Relaxed structures from a DFT study of the reaction Si-O + H2O → Si-OH + H-O of one molecule with one Si-O bond in amorphous TiSi2O6

They can include metastable forms, forms that only their symmetry keeps from distorting, and reference structures, such as a clean host or a free molecule. Many lattices were held, and may come from another functional. Learned potentials proposed many of the starting structures, and made any amorphous part.

A cell of the film with the gas or its products, at a minimum along the reaction's path (2 H, 73 O, 24 Si and 12 Ti atoms), relaxed in r2SCAN+rVV10:
111
Lattice="11.4199 -0.3749 0.1033 -0.3568 11.3142 0.1828 0.1033 0.1897 11.7594" pbc="T T T"
O 1.413 9.604 0.328
O 2.975 7.44 0.401
O 7.278 3.646 0.53
O 0.32 4.135 0.621
O 6.218 10.906 0.741
O 4.269 0.768 0.753
O 10.263 7.249 0.899
Si 2.797 8.98 0.85
O 9.496 9.736 0.853
O 9.056 1.187 0.972
Si 3.588 2.187 1.002
O 4.644 3.28 1.64
O 5.119 6.065 1.692
O 7.831 6.866 1.825
O 2.343 1.935 2.001
Ti 6.755 3.007 2.102
Si 0.672 4.689 2.108
O 2.269 5.15 2.123
Ti 9.181 10.997 2.053
Si 6.25 11.076 2.374
O 6.337 1.311 2.541
Ti 9.631 6.613 2.513
O 2.826 9.111 2.456
O 10.954 5.355 2.66
Ti 3.928 4.751 2.788
O 7.686 10.591 2.946
O 10.909 0.024 3.001
Ti 6.674 6.355 3.036
O 5.117 10.167 3.016
O 8.366 2.996 3.127
O 0.642 3.478 3.204
O 6.277 4.381 3.315
Si 1.961 2.571 3.454
Si 3.675 9.82 3.639
O 10.091 7.887 3.702
O 3.271 3.41 3.926
O 8.319 5.707 3.955
O 4.418 5.816 4.2
O 6.4 7.764 4.161
O 2.905 11.096 4.219
Ti 0.112 0.291 4.544
Ti 7.893 3.99 4.483
O 1.559 1.484 4.606
O 4.013 8.776 4.836
H 5.49 2.878 4.871
O 0.034 9.886 5.135
Si 10.631 8.106 5.211
O 6.373 2.774 5.263
Si 5.463 8.257 5.388
O 0.251 7.336 5.588
Ti 3.233 0.633 5.723
Si 4.121 5.831 5.798
O 10.348 0.461 5.867
O 2.539 6.06 5.926
O 4.964 0.235 6.06
O 8.713 3.65 6.086
H 6.236 2.491 6.199
O 9.355 8.185 6.229
O 6.178 9.422 6.272
O 5.07 7.016 6.372
O 3.126 2.285 6.553
O 4.561 4.492 6.569
Si 1.433 6.972 6.637
O 2.09 10.864 7.093
O 2.145 8.272 7.249
Si 5.397 10.501 7.208
Si 4.085 3.209 7.433
Si 10.182 0.439 7.481
Si 8.934 3.309 7.638
O 9.212 1.705 7.83
O 5.421 2.333 7.763
O 0.832 6.083 7.832
O 6.805 0.028 7.944
Ti 9.074 8.44 7.99
Si 2.632 9.608 7.984
O 0.179 1.217 8.096
O 4.252 9.718 8.078
O 10.056 4.328 8.195
O 9.363 10.273 8.154
O 7.629 3.456 8.597
O 10.101 7.049 8.621
O 7.443 7.903 8.605
Si 10.867 5.624 8.74
O 3.429 3.708 8.828
Ti 6.49 1.493 8.991
O 1.997 9.622 9.465
Si 0.289 1.517 9.684
O 5.344 0.596 10.085
O 0.612 3.061 10.062
O 5.643 3.437 10.249
Si 7.352 7.388 10.161
O 1.328 0.476 10.337
Si 4.067 3.89 10.299
O 11.24 5.28 10.287
O 7.589 5.767 10.251
O 10.236 0.813 10.414
O 7.729 1.787 10.474
Ti 7.389 3.991 10.457
O 10.97 9.088 10.563
Si 1.003 10.167 10.606
O 4.07 5.424 10.788
O 5.929 7.678 10.877
O 8.548 8.224 10.86
O 9.658 3.332 11.003
Si 11.242 3.842 11.005
Si 9.173 1.752 11.17
O 3.222 2.983 11.336
Si 9.874 8.622 11.684
Ti 4.629 6.794 11.8
O 4.122 9.883 11.812
Si 4.888 11.292 11.751

A cell of the film after the reaction (2 H, 73 O, 24 Si and 12 Ti atoms), relaxed in r2SCAN+rVV10:
111
Lattice="11.4199 -0.3749 0.1033 -0.3568 11.3142 0.1828 0.1033 0.1897 11.7594" pbc="T T T"
O 1.455 9.723 0.222
O 0.344 4.18 0.437
O 2.993 7.496 0.416
O 7.258 3.649 0.683
O 4.352 0.791 0.773
O 10.253 7.227 0.77
Si 2.804 9.052 0.802
O 9.434 9.695 0.804
O 6.274 10.942 0.83
O 9.069 1.139 0.94
Si 3.611 2.173 1.045
O 5.138 5.98 1.736
O 4.617 3.267 1.756
O 7.837 6.785 1.813
O 2.351 1.849 2.004
Si 0.633 4.652 1.965
O 2.211 5.14 2.042
Ti 9.165 10.94 2.027
Ti 6.875 2.953 2.325
Ti 9.675 6.647 2.427
O 2.777 9.19 2.408
O 10.935 5.325 2.538
Si 6.262 11.061 2.473
O 6.344 1.273 2.733
Ti 3.815 4.699 2.786
O 10.939 -0.052 2.916
O 0.537 3.392 3.005
O 7.71 10.564 3.006
O 8.546 2.872 3.087
Ti 6.727 6.225 3.054
O 5.12 10.116 3.05
Si 1.846 2.521 3.403
O 6.539 4.295 3.543
O 10.167 7.967 3.572
Si 3.652 9.787 3.629
O 3.065 3.446 3.93
O 8.572 5.753 3.914
O 4.437 5.674 4.211
O 6.393 7.624 4.164
O 2.895 11.056 4.244
Ti 8.451 4.024 4.46
Ti 11.405 -0.071 4.62
O 1.459 1.456 4.584
O 3.968 8.661 4.767
Si 10.644 8.103 5.114
O -0.046 9.927 5.176
Si 5.411 8.14 5.348
O 0.332 7.351 5.389
O 10.086 0.472 5.706
Ti 3.182 0.575 5.735
O 9.59 3.465 5.774
Si 4.12 5.688 5.798
O 2.536 5.888 5.968
O 4.906 0.167 6.085
O 9.344 8.081 6.117
O 7.378 3.818 6.159
O 6.121 9.326 6.208
H 6.41 3.913 6.295
O 5.028 6.912 6.358
Si 1.374 6.853 6.532
O 3.043 2.215 6.62
O 4.651 4.346 6.571
O 2.051 10.739 7.055
Si 8.721 3.386 7.216
Si 5.338 10.382 7.171
Si 9.885 0.492 7.315
O 2.078 8.108 7.25
Si 4.052 3.1 7.473
O 8.825 1.738 7.646
O 0.565 5.944 7.577
O 5.349 2.209 7.879
Ti 8.966 8.435 7.854
Si 2.584 9.467 7.931
O 11.302 0.945 8.011
O 4.204 9.561 8.012
O 9.158 10.296 8.004
O 9.59 4.51 8.059
O 6.411 11.166 8.105
H 6.733 4.035 8.283
O 10.072 7.153 8.548
O 7.397 7.777 8.546
O 7.465 3.461 8.557
Si 10.644 5.627 8.563
O 3.452 3.726 8.848
Ti 6.564 1.37 8.903
O 1.983 9.516 9.421
Si 0.17 1.509 9.489
O 0.523 3.043 9.9
O 1.271 0.464 10.023
O 5.464 0.571 10.111
O 11.102 5.237 10.079
Si 7.349 7.311 10.126
O 10.173 0.78 10.33
O 5.647 3.609 10.346
Si 4.043 3.927 10.343
O 7.666 5.707 10.282
O 7.719 1.844 10.458
O 10.944 9.12 10.505
Si 0.987 10.177 10.493
Ti 7.411 3.953 10.669
O 3.919 5.453 10.846
O 8.503 8.236 10.781
Si 11.196 3.842 10.857
O 5.92 7.558 10.859
O 9.623 3.313 10.997
Si 9.165 1.72 11.149
O 3.247 2.966 11.372
Si 9.841 8.617 11.594
O 4.19 9.908 11.823
Si 4.971 11.308 11.786
Ti 4.612 6.767 11.854

A cell of the film with the gas or its products, at a minimum along the reaction's path (2 H, 73 O, 24 Si and 12 Ti atoms), relaxed in r2SCAN+rVV10:
111
Lattice="11.4199 -0.3749 0.1033 -0.3568 11.3142 0.1828 0.1033 0.1897 11.7594" pbc="T T T"
O 1.406 9.49 0.266
O 0.219 3.872 0.535
O 3.081 7.462 0.51
O 7.282 3.602 0.6
H 1.765 6.668 0.605
H 0.091 6.859 0.556
O 0.874 6.236 0.689
O 4.271 0.769 0.797
O 10.188 7.195 0.786
O 9.46 9.681 0.79
O 6.207 10.895 0.766
Si 2.824 9.026 0.862
O 9.089 1.111 0.953
Si 3.58 2.191 1.032
O 4.673 3.235 1.713
O 5.206 5.967 1.702
Si 0.644 4.812 1.833
O 7.757 6.863 1.843
O 2.324 1.958 2.011
O 2.352 5.033 2.044
Ti 9.191 10.921 2.03
Ti 6.769 2.974 2.174
Si 6.263 11.039 2.397
O 10.723 5.245 2.533
Ti 9.559 6.602 2.505
O 2.78 9.205 2.456
O 6.414 1.276 2.604
Ti 3.908 4.672 2.828
O 7.697 10.51 2.934
O 10.941 -0.077 2.953
O 5.093 10.186 3.049
O 8.441 2.997 3.093
O 0.613 3.636 3.065
Ti 6.618 6.354 3.081
Si 1.847 2.668 3.41
O 6.367 4.303 3.525
O 10.186 7.886 3.61
Si 3.635 9.879 3.66
O 3.176 3.441 3.968
O 8.379 5.817 3.986
O 6.359 7.802 4.131
O 4.476 5.83 4.173
O 2.858 11.154 4.225
Ti 8.04 4.087 4.394
Ti 0.135 0.252 4.504
O 1.459 1.569 4.57
O 3.961 8.799 4.834
Si 10.69 8.07 5.14
O 0.085 9.849 5.124
Si 5.421 8.282 5.37
O 0.298 7.274 5.486
Ti 3.219 0.714 5.722
O 10.3 0.368 5.785
Si 4.176 5.802 5.775
O 2.592 6.015 5.931
O 4.94 0.275 6.046
O 8.309 3.503 6.091
O 9.386 8.098 6.129
O 6.156 9.452 6.223
O 5.079 7.027 6.348
O 4.655 4.463 6.527
O 3.075 2.334 6.594
Si 1.441 6.918 6.583
O 2.081 10.874 7.042
O 2.089 8.248 7.209
Si 5.367 10.518 7.173
Si 10.117 0.338 7.397
Si 4.107 3.229 7.428
Si 8.809 3.216 7.595
O 0.784 6.011 7.74
O 9.191 1.635 7.753
O 6.778 -0.016 7.947
O 5.352 2.288 7.853
Ti 9.028 8.343 7.881
Si 2.602 9.595 7.911
O 0.12 1.044 8.034
O 9.957 4.293 7.975
O 4.221 9.692 8.003
O 9.266 10.176 8.059
O 10.069 6.979 8.544
O 7.411 7.754 8.507
Si 10.802 5.53 8.617
O 7.606 3.34 8.668
O 3.467 3.802 8.819
Ti 6.461 1.458 8.977
O 1.994 9.594 9.407
Si 0.223 1.401 9.609
O 0.536 2.96 9.91
O 5.295 0.602 10.098
Si 7.36 7.3 10.081
O 11.141 5.139 10.161
O 1.283 0.413 10.314
O 5.644 3.501 10.322
Si 4.064 3.914 10.312
O 7.649 5.698 10.259
O 10.171 0.707 10.353
O 7.652 1.696 10.533
Ti 7.412 3.923 10.517
O 10.965 9.027 10.5
Si 0.997 10.107 10.552
O 8.518 8.223 10.736
O 4.013 5.443 10.847
O 5.949 7.592 10.831
O 9.583 3.225 10.909
Si 11.18 3.71 10.905
Si 9.126 1.642 11.143
O 3.24 2.989 11.353
Si 9.827 8.598 11.588
Ti 4.712 6.744 11.839
O 4.125 9.906 11.803
Si 4.888 11.322 11.764

A cell of the film after the reaction (2 H, 73 O, 24 Si and 12 Ti atoms), relaxed in r2SCAN+rVV10:
111
Lattice="11.4199 -0.3749 0.1033 -0.3568 11.3142 0.1828 0.1033 0.1897 11.7594" pbc="T T T"
O 1.315 9.353 0.246
O 7.318 3.572 0.472
O 3.086 7.41 0.468
O 11.259 3.736 0.723
O 4.135 0.739 0.806
Si 2.761 8.943 0.819
O 6.066 10.845 0.76
O 9.082 1.029 0.869
O 10.23 7.064 0.873
O 9.512 9.574 0.869
Si 3.604 2.232 1.005
H 0.432 6.824 1.332
O 3.037 5.083 1.588
O 4.82 3.131 1.688
H 2.243 5.696 1.678
O 5.421 6.022 1.714
O 2.312 2.169 1.971
O 0.813 6.172 1.961
O 7.732 7.189 1.954
Ti 9.159 10.862 2.037
Ti 6.937 2.887 2.101
Si -0.065 4.785 2.083
O 2.724 9.152 2.417
Si 6.168 11.003 2.387
Ti 9.362 6.752 2.534
O 6.418 1.244 2.576
Ti 4.303 4.634 2.751
O 9.919 4.894 2.805
O 10.952 -0.14 2.932
O 7.618 10.44 2.864
O 8.532 2.761 3.042
O 0.623 3.802 3.146
O 4.935 10.296 3.112
Ti 6.594 6.492 3.227
O 6.607 4.296 3.339
Si 1.919 2.854 3.396
O 10.154 7.928 3.622
Si 3.474 9.879 3.655
O 3.212 3.678 3.906
Ti 8.406 4.158 4.14
O 8.201 6.046 4.115
O 6.249 7.995 4.132
O 4.741 5.814 4.193
O 2.541 11.076 4.217
Ti 0.449 0.146 4.347
O 1.542 1.724 4.498
O 3.838 8.849 4.862
O 0.238 9.733 5.039
Si 10.705 8.059 5.14
Si 5.318 8.391 5.394
O 0.226 7.18 5.467
O 10.721 0.271 5.73
Ti 3.128 0.789 5.695
Si 4.218 5.853 5.745
O 2.623 6.096 5.778
O 8.487 3.634 5.88
O 4.841 0.325 5.956
O 9.421 8.175 6.144
O 6.071 9.551 6.225
O 5.037 7.114 6.361
O 3.009 2.415 6.528
Si 1.45 6.918 6.511
O 4.623 4.533 6.555
O 1.985 10.951 7.014
O 2.023 8.295 7.119
Si 5.271 10.614 7.152
Si 10.341 0.377 7.301
O 9.347 1.658 7.437
Si 8.88 3.217 7.414
Si 4.057 3.268 7.387
O 0.865 5.991 7.702
O 5.286 2.298 7.76
O 6.688 0.058 7.923
O 10.005 4.295 7.899
Ti 9.12 8.407 7.906
Si 2.502 9.642 7.856
O 4.115 9.788 7.968
O 9.451 10.236 8.014
O 0.239 1.184 8.08
O 7.68 3.251 8.512
Si 10.854 5.521 8.546
O 10.134 6.978 8.489
O 7.489 7.887 8.576
O 3.409 3.773 8.793
Ti 6.348 1.515 8.97
O 1.871 9.594 9.34
Si 0.228 1.396 9.678
O 5.192 0.637 10.097
O 11.149 5.115 10.107
O 7.595 5.671 10.129
Si 7.332 7.299 10.102
O 0.543 2.916 10.171
O 5.681 3.397 10.153
Si 4.122 3.903 10.232
O 10.125 0.669 10.257
O 1.21 0.343 10.397
Ti 7.448 3.9 10.4
O 7.607 1.628 10.462
O 10.89 8.938 10.505
Si 0.918 10.034 10.551
O 4.186 5.436 10.692
O 9.512 3.174 10.784
Si 11.065 3.733 10.915
O 5.924 7.561 10.865
O 8.502 8.075 10.897
Si 9.075 1.574 11.062
O 3.314 3.033 11.325
Si 9.844 8.471 11.667
O 3.979 9.916 11.728
Si 4.759 11.314 11.746
Ti 4.69 6.67 11.88

A cell of the film with the gas or its products, at a minimum along the reaction's path (2 H, 73 O, 24 Si and 12 Ti atoms), relaxed in r2SCAN+rVV10:
111
Lattice="11.8276 0.0643 -0.23 0.0642 11.7037 0.0183 -0.2289 0.0183 12.0015" pbc="T T T"
Ti 2.161 4.98 -0.03
Ti 5.112 7.945 -0.023
O 10.571 4.599 0.146
Si 2.714 9.804 0.075
O 2.424 11.375 0.28
O 6.582 0.31 0.429
O 6.799 8.42 0.5
Ti 5.284 4.117 0.596
O 9.135 0.535 0.959
O 3.978 7.062 1.147
O 6.287 5.496 1.299
O 2.283 2.002 1.499
O 2.423 9.087 1.531
Si 7.678 0.174 1.633
Si 1.96 0.428 1.644
O 2.164 4.619 1.754
O 0.366 0.248 1.882
Ti 10.659 1.225 1.922
Ti 10.32 4.653 1.946
O 4.479 3.347 2.005
Si 2.877 3.27 2.314
Si 3.554 8.181 2.261
Ti 6.789 8.847 2.251
O 7.746 10.384 2.283
O 10.762 2.972 2.357
O 8.598 4.984 2.39
O 4.982 9.011 2.442
Si 7.179 5.712 2.657
O 7.336 1.218 2.823
O 11.383 5.776 2.902
O 7.415 7.305 2.946
O 2.915 11.528 2.87
O 10.067 0.614 3.527
O 3.139 7.68 3.733
O 5.238 0.126 3.936
O 2.642 3.099 3.89
O 6.396 5.12 3.943
Si 6.482 1.136 4.199
Si 3.754 11.444 4.246
O 10.695 8.186 4.508
O 0.642 1.492 4.558
O 6.028 2.621 4.592
Ti 11.07 6.393 4.572
O 0.342 10.453 4.793
Ti 11.207 0.389 4.91
O 3.614 9.988 4.92
Si 2.081 2.07 4.996
O 9.655 5.438 5.143
Si 3.694 8.384 5.102
O 3.112 0.847 5.25
Si 6.249 4.101 5.184
O 7.345 0.572 5.45
O 5.252 7.98 5.366
Si 11.254 9.434 5.367
O 10.121 10.472 5.929
O 7.557 4.215 6.147
O 4.932 4.405 6.092
O 0.514 6.144 6.085
O 1.924 2.852 6.367
O 2.86 7.847 6.365
O 6.474 10.037 6.37
Si 9.061 4.727 6.477
Si 6.159 8.494 6.602
O 10.989 1.009 6.724
O 7.523 7.621 6.697
O 0.275 8.776 6.846
Si 6.968 11.502 6.827
O 9.994 3.501 6.939
Ti 1.311 7.38 7.169
O 5.63 0.507 7.513
Si 4.689 4.303 7.696
O 9.111 5.834 7.677
Ti 10.065 11.358 7.657
O 8.236 11.409 7.812
Si 2.286 2.782 7.928
Si 8.355 7.2 8.035
O 5.391 8.271 8.031
O 3.127 4.171 8.145
Ti 10.902 2.563 8.205
O 3.3 1.56 8.319
O 5.475 3.011 8.296
O 5.257 5.646 8.314
Si 4.911 1.501 8.556
O 9.244 8.41 8.562
O 0.877 2.659 8.681
O 10.871 10.182 8.69
Si 5.672 7.004 9.007
O 1.323 7.286 8.988
O 10.18 1.042 9.122
O 7.285 6.923 9.263
O 10.45 3.591 9.655
Si 10.018 9.216 9.808
O 5.239 1.035 10.076
O 4.916 7.13 10.406
O 11.151 8.196 10.369
O 7.828 1.346 10.525
Si 0.888 7.801 10.469
H 8.181 7.667 10.57
O 9.609 10.586 10.724
Ti 9.472 0.696 10.824
O 1.634 9.185 10.879
O 8.766 8.336 10.995
Si 6.348 1.402 11.196
Si 11.016 3.496 11.168
O 0.792 3.736 11.374
O 3.668 4.593 11.534
O 1.305 6.627 11.511
H 8.199 8.846 11.601
O 10.637 1.974 11.726
O 4.049 9.524 11.706
O 6.077 2.889 11.781

A cell of the film after the reaction (2 H, 73 O, 24 Si and 12 Ti atoms), relaxed in r2SCAN+rVV10:
111
Lattice="11.8276 0.0643 -0.23 0.0642 11.7037 0.0183 -0.2289 0.0183 12.0015" pbc="T T T"
O 10.908 2.151 -0.104
Ti 2.285 4.985 -0.027
Si 2.517 9.869 -0.017
O 10.687 4.77 0.239
O 2.061 11.392 0.24
O 6.798 8.559 0.371
O 6.533 0.319 0.52
Ti 5.312 4.03 0.625
O 4.073 7.182 0.896
O 9.014 0.852 1.185
O 2.154 2.024 1.442
O 6.269 5.391 1.364
O 2.346 9.071 1.414
Si 1.761 0.468 1.626
Si 7.591 0.268 1.761
O 2.257 4.637 1.763
O 4.454 3.189 1.975
Ti 10.348 4.798 2.038
O 0.209 0.361 2.067
Si 3.563 8.215 2.054
Ti 6.755 8.916 2.132
Ti 10.536 1.363 2.192
O 4.934 9.135 2.246
Si 2.854 3.217 2.292
O 7.721 10.45 2.346
O 8.629 5.155 2.446
O 10.698 3.125 2.54
Si 7.138 5.734 2.695
O 2.794 11.536 2.773
O 7.243 7.352 2.902
O 7.151 1.269 2.951
O 11.39 5.868 3.073
O 3.191 7.589 3.484
O 9.947 0.712 3.778
O 5.077 0.037 3.933
O 2.578 3.016 3.857
O 6.412 5.061 3.983
Si 3.58 11.378 4.167
Si 6.24 1.109 4.274
O 5.659 2.566 4.655
O 10.703 8.201 4.732
O 0.515 1.602 4.757
Ti 11.03 6.405 4.758
O 3.415 9.895 4.761
Si 3.675 8.31 4.862
O 0.29 10.502 4.92
Si 2.036 2.06 5.034
Ti 11.153 0.416 5.09
O 5.269 8.066 5.065
O 2.942 0.733 5.221
Si 6.232 3.987 5.175
O 9.612 5.437 5.311
O 7.101 0.543 5.523
Si 11.293 9.457 5.56
O 7.683 3.707 5.85
O 2.883 7.666 6.094
O 10.145 10.461 6.156
O 5.169 4.539 6.279
O 0.483 6.118 6.253
O 2.118 2.882 6.389
Si 8.986 4.455 6.442
O 7.443 7.396 6.448
Si 6.124 8.339 6.402
O 6.558 9.875 6.472
O 10.983 0.974 6.913
Si 6.87 11.399 6.886
O 10.088 3.418 6.971
O 0.427 8.815 6.974
Ti 1.463 7.366 7.142
O 5.496 0.257 7.634
O 8.534 5.365 7.708
O 5.206 7.93 7.687
Si 4.848 4.229 7.845
Si 8.23 6.931 7.793
O 8.178 11.471 7.837
Ti 9.987 11.391 7.851
Si 2.366 2.793 7.971
O 9.55 7.817 7.993
O 3.266 4.135 8.232
Ti 10.952 2.561 8.313
O 5.546 2.821 8.261
O 3.281 1.515 8.417
Si 4.887 1.372 8.626
O 0.922 2.724 8.67
O 5.46 5.426 8.702
O 10.648 10.039 8.843
Si 5.655 6.992 8.925
O 1.841 7.269 8.924
O 7.269 7.215 9.091
O 10.233 1.03 9.26
Si 10.153 8.576 9.296
O 10.472 3.625 9.741
O 11.34 7.661 9.854
O 5.234 0.973 10.156
O 4.874 7.421 10.241
Si 1.105 7.679 10.314
H 8.226 8.239 10.478
O 9.036 8.77 10.472
O 7.845 1.236 10.595
O 1.44 9.19 10.805
Ti 9.564 0.906 11.048
Si 6.367 1.355 11.246
Si 11.07 3.643 11.253
H 9.525 10.108 11.299
O 0.847 3.821 11.363
O 3.751 4.541 11.507
O 1.503 6.64 11.473
O 10.031 10.946 11.45
O 3.865 9.76 11.57
O 6.148 2.869 11.78
Ti 4.863 8.272 11.793

A cell of the film with the gas or its products, at a minimum along the reaction's path (2 H, 73 O, 24 Si and 12 Ti atoms), relaxed in r2SCAN+rVV10:
111
Lattice="11.3747 0.2908 -0.1007 0.285 11.7383 -0.0142 -0.1017 -0.0138 11.7786" pbc="T T T"
H 0.611 2.103 -0.001
O 7.719 3.082 0.022
O 10.335 3.667 0.092
O 1.364 1.511 0.164
O 2.325 9.447 0.211
O 11.28 8.673 0.252
Si 0.734 9.779 0.273
O 4.529 11.057 0.546
O 9.516 1.235 0.654
O 2.557 4.879 0.668
O 10.723 6.186 0.726
O 8.679 7.919 0.667
Si 3.855 9.589 0.716
Si 9.133 2.817 0.76
Ti 6.276 11.444 0.868
Si 10.272 7.698 1.031
O 4.317 3.12 1.628
O 6.443 7.441 1.607
O 0.366 10.569 1.624
Si 3.061 4.111 1.983
Ti 10.338 0.431 2.065
O 6.197 1.217 2.097
O 6.929 10.474 2.196
O 8.973 3.164 2.328
O 3.988 9.195 2.255
Ti 7.968 7.31 2.473
O 1.819 3.284 2.603
O 10.021 7.858 2.641
Si 5.432 2.558 2.668
O 11.308 1.712 2.794
O 8.257 5.606 2.894
O 6.479 3.722 3.017
O 3.56 5.212 3.072
O 9.312 11.554 3.149
Si 8.038 4.057 3.293
Si 1.142 2.211 3.588
Ti 7.574 11.675 3.591
Si 4.248 9.727 3.754
O 4.679 11.302 3.874
O 4.628 2.156 4.023
O 2.224 1.093 4.05
O 7.99 8.091 4.196
O 5.414 8.792 4.355
Si 3.745 0.914 4.549
O 2.836 9.62 4.502
Ti 10.169 8.047 4.61
O 0.454 8.455 4.557
O 7.255 1.44 4.653
O 8.432 3.742 4.834
Ti 3.533 5.594 4.843
O 0.505 2.951 4.881
Si 6.88 8.963 5.037
O 7.332 10.509 4.952
O 2.625 7.106 5.243
O 10.434 6.409 5.263
Si 1.897 8.549 5.265
O 2.644 4.227 5.592
O 5.173 5.622 5.599
Si 7.767 2.536 5.722
O 9.678 8.917 6.143
O 3.764 0.865 6.159
Si 1.312 3.504 6.17
O 6.56 3.159 6.599
O 6.747 8.446 6.557
O 8.824 1.838 6.756
Si 10.679 5.969 6.844
O 1.733 9.132 6.765
O 0.421 4.527 7.022
O 1.699 2.257 7.119
Ti 5.733 4.705 7.076
O 4.264 9.815 7.233
Si 2.805 1.13 7.443
O 9.31 5.535 7.554
O 11.211 7.337 7.578
Si 10.12 8.559 7.676
Si 2.715 9.923 7.766
O 4.216 4.196 7.944
Ti 5.717 9.01 7.927
O 2.347 11.496 7.862
O 6.75 5.629 8.191
Si 8.795 1.536 8.339
O 10.775 9.849 8.381
O 8.852 8.016 8.537
O 3.696 1.662 8.686
O 10.103 0.691 8.803
O 4.795 7.667 8.8
O 7.463 0.71 8.903
Ti 8.303 6.299 8.929
O 6.507 10.249 8.95
O 8.492 2.873 9.219
Si 4.051 3.171 9.178
O 2.609 9.214 9.229
Si 10.444 10.96 9.498
O 5.485 3.095 9.932
Ti 3.541 7.88 10.016
Si 7.438 11.072 10.022
O 2.88 3.685 10.149
O 9.01 10.645 10.177
Ti 7.05 2.316 10.257
O 9.291 5.609 10.315
O 2.656 6.346 10.307
O 7.007 7.213 10.327
O 0.547 4.78 10.594
O 0.217 10.592 10.732
Si 2.132 4.915 10.87
O 6.611 0.596 11.066
H 1.621 1.299 11.067
Si 10.497 5.136 11.252
O 6.911 10.043 11.381
O 4.569 8.515 11.516
Ti 6.76 8.184 11.688

A cell of the film with the gas or its products, at a minimum along the reaction's path (2 H, 73 O, 24 Si and 12 Ti atoms), relaxed in r2SCAN+rVV10:
111
Lattice="11.3747 0.2908 -0.1007 0.285 11.7383 -0.0142 -0.1017 -0.0138 11.7786" pbc="T T T"
O 7.681 3.113 0.019
O 10.278 3.739 0.016
O 2.322 8.806 0.1
O 11.192 8.762 0.162
Si 0.923 9.723 0.239
O 2.351 10.945 0.529
H 2.145 0.169 0.584
O 2.637 4.944 0.6
O 8.604 7.954 0.636
Si 3.696 9.793 0.644
O 4.737 11.13 0.594
O 9.477 1.279 0.677
Si 9.117 2.893 0.729
O 10.655 6.253 0.667
Si 10.211 7.777 0.949
Ti 6.429 11.496 0.873
O 4.403 3.177 1.583
O 6.391 7.543 1.6
O 0.327 10.29 1.818
Si 3.131 4.164 1.907
Ti 10.292 0.437 2.043
O 6.283 1.281 2.142
O 3.88 9.351 2.194
O 7.131 10.552 2.235
O 9.022 3.262 2.301
O 1.886 3.257 2.427
Ti 7.927 7.422 2.437
O 10 7.992 2.572
H 0.388 9.669 2.592
O 0.084 1.357 2.667
Si 5.497 2.629 2.66
O 8.259 5.717 2.88
O 6.53 3.802 3.02
O 3.565 5.237 3.039
Si 8.088 4.16 3.274
O 9.408 11.726 3.261
Si 1.2 2.226 3.45
Ti 7.581 11.764 3.645
Si 4.253 9.834 3.677
O 4.759 11.393 3.828
O 2.278 1.129 3.95
O 4.653 2.25 4.001
O 8.012 8.211 4.202
O 0.426 8.754 4.324
O 5.423 8.883 4.257
Si 3.788 0.986 4.504
O 2.865 9.784 4.49
Ti 10.139 8.222 4.552
O 7.283 1.533 4.697
O 0.499 2.97 4.699
O 8.51 3.823 4.805
Ti 3.453 5.706 4.786
O 2.502 7.231 5.03
Si 6.848 9.04 5.034
O 7.323 10.592 4.989
Si 1.844 8.706 5.131
O 10.473 6.599 5.181
O 2.523 4.366 5.532
O 5.062 5.746 5.599
Si 7.821 2.656 5.732
Si 1.218 3.551 6.041
O 3.746 0.93 6.107
O 9.81 9.046 6.145
O 6.654 8.51 6.539
O 6.615 3.323 6.571
O 1.659 9.178 6.668
O 8.871 1.946 6.769
Si 10.605 6.051 6.754
O 0.236 4.508 6.867
O 1.64 2.311 6.979
Ti 5.696 4.819 7.051
O 4.183 9.881 7.224
Si 2.734 1.184 7.357
O 9.189 5.687 7.404
O 11.21 7.344 7.566
Si 10.192 8.628 7.691
Si 2.616 9.978 7.704
O 2.247 11.557 7.734
O 4.195 4.221 7.885
Ti 5.63 9.086 7.946
O 6.678 5.758 8.182
Si 8.84 1.58 8.342
O 8.872 8.131 8.497
O 10.888 9.863 8.467
O 3.607 1.706 8.613
O 10.139 0.716 8.809
O 7.49 0.755 8.858
Ti 8.266 6.429 8.876
O 4.69 7.853 8.898
O 6.475 10.322 8.946
Si 4.018 3.194 9.116
O 8.529 2.906 9.24
O 2.46 9.317 9.18
Si 10.49 10.999 9.544
O 5.463 3.083 9.851
Si 7.459 11.12 9.983
O 2.869 3.719 10.109
Ti 3.371 8.032 10.109
O 9.025 10.684 10.134
Ti 7.048 2.361 10.222
O 9.314 5.692 10.19
O 2.661 6.383 10.204
O 6.993 7.328 10.272
O 0.553 4.846 10.586
Si 2.144 4.978 10.812
O 0.184 10.688 10.875
O 6.663 0.65 11.033
Si 10.475 5.202 11.187
O 6.995 10.101 11.376
O 4.578 8.762 11.453
Ti 6.648 8.276 11.637
